Calculated properties

compound & space group & system & theory & remark & result \\
\hline
elementary step CH3C(CH)CHC(C)CH2* + O* → CH3C(C)CHC(C)CH2* + OH* on Ru(10-15) & - & - & optB88-vdW//rev-vdW-DF2 & the same calculation in rev-vdW-DF2 missed its lab check; a much lower path may exist & Ea relative to separately adsorbed reactants 1.97 eV \\
aqueous C10H18N2O8²⁺ & - & singlet, protonated at amine N ×2 and carboxyl O ×4; ligand, in any protonation state: ethylenediaminetetraacetate & B3LYP-D4/C-PCM with 12 explicit outer waters & - & avg. no. of H-bonds donated to outer H₂O 4.7; average number of HBs accepted from the outer solvating waters 4.3 \\
surface reaction CH3CH2OH_ads → CH3CHOH_ads + H_ads on single-crystal W(110) & - & - & optB88-vdW//rev-vdW-DF2 & not checked against measurements & reaction energy for separately adsorbed reactants and products -0.41 eV \\
amorphous SiO2 with 4.1 OH per nm² & - & reaction O-H* + ZrCl4 → O-ZrCl3* + HCl, 1.45 nm² cell, gas at 10 Pa & transition-state theory on r2SCAN+rVV10 & this method missed its lab check on sticking probabilities; one patch of a glass that a learned potential made; the slab has a lower form & kB T² d ln k/dT for the reaction from the adsorbed state at 250 °C 0.49 eV; log10 of the forward prefactor in s⁻¹ at 250 °C, with the adsorbed state as the initial state 12.5; common logarithm of the forward reaction rate coefficient (per second, from the adsorbed state) at 250 °C 7.9; log10 of the rate constant of the reverse reaction in s⁻¹ at 250 °C 10.0; log10 of the fraction of impinging molecules that react at 250 °C 0.0 \\
gaseous MoSCl4 & - & name: tetrachlorosulfidomolybdenum & ωB97M-V//ωB97X-D3(BJ) & - & Cl 3p component of the MO emptied upon vertical ionization 99 %; rms radius of the hole orbital for vertical ionization 2.3 Å \\
diamond cubic Si & Fd-3m & interstitial Zn, charge +1, spin 1/2, about Td symmetry, nucleus: Zn with 10 Si at 2.47 to 2.77 Å, part of the defect and with the most spin & PBEsol on HSE06 geometries & probably depends on the cell's size & ⁶⁷Zn quadrupolar coupling constant CQ 0.00 MHz; N↑ − N↓ in the atom's Voronoi cell 0.157 electrons \\
4H-SiC & P63mc & O on C's site next to O on C's site, 4H polytype, charge 0, C1 symmetry, local vibrational mode: the 2nd highest of 2, in a phonon gap & r2SCAN & - & kinetic energy fraction of the mode localized on a Si neighbor at 1.79 Å from the defect O 0.04 \\
strontium-doped o-HfO2 (Pbcn), dopant content 3.12% of cation sites, compensating oxygen-vacancy content 1.56% of oxygen sites & - & clamped to the polar phase's (001) plane at -1% biaxial strain, in its own lowest orientation, one quasi-random Hf31SrO63 cell & r2SCAN & not checked against measurements & relative energy (polar Pca2_1 film = 0) 31.7 meV per formula unit \\